Compound  Space group  Case  Theory  Result
Zr5In3Si  P63/mcm  (10-10) surface  r2SCAN+rVV10  WF 4.60 eV
(100) Co₂₀Ga₃B₆ surface  Fm3̄m, cubic  -  r2SCAN  WF 4.58 eV
In3AlN4  Cm  -  r2SCAN+rVV10  formation energy per atom -0.47 eV atom⁻¹
Bi₄SbSi₅O₁₈  Pm, monoclinic  -  HSE06  cell volume per atom 14.7 Å³/atom